TiSiO4 (space group Cmmm) by r²SCAN+D3(BJ) -> bulk elastic modulus 275 GPa
NdFeCoGe2 (space group I-4m2, No. 119) by SevenNet-l3i5 (machine-learned potential) -> Hill-averaged shear modulus GH 48.67 GPa, aggregate Young's modulus Y (VRH) 128.2 GPa, elastic tensor component C11 191.6 GPa, elastic tensor component C12 67.78 GPa, elastic tensor component C13 95.00 GPa, elastic tensor component C33 150.6 GPa
Ga4SeS3, two-dimensional crystal, uniaxially strained in-plane by +1.6%, normal to a shortest lattice vector, remaining dimensions unchanged by r2SCAN -> strain energy 1.716 meV atom⁻¹, in-plane uniaxial stress (+ tensile, − compressive) 1.341 N/m
NbWCN (space group Pmm2, No. 25) by r2SCAN -> DOS near EF (about ±0.2 eV) 0.105 states/eV per atom
CdI2-type palladium ditelluride by PBEsol -> minimum optical phonon frequency ω_min at the Γ point (imaginary modes negative) 75.94 1/cm
Sn3Si (space group P3m1) by GFN1-xTB (tight binding) -> volume 31 Å³/atom
GeSb2Se2Te2 (space group I-4m2, No. 119) by LDA -> volume 28 Å³/atom
TiZr2TaSi4 (space group Pmm2) by PBE -> volume 17 Å³/atom